DFT results

We ran HISS on intermetallic YCu3Ga2 in No. 194 and found that its density of states within about 0.4 eV of the Fermi level is 0.329 states/eV per atom.